Simulation summary

LiTiNO [Pmmn]; PET-OMAD-S (machine-learned potential); cell volume per atom 9.0 Å³ per atom
RuCu2O5 [I4mm], -0.8% biaxial strain in the (001) plane; PBEsol+DMFT; maximum dynamically screened moment of a d shell in the paramagnetic state 0.831 μB; largest unscreened (instantaneous) d-shell local moment 1.507 μB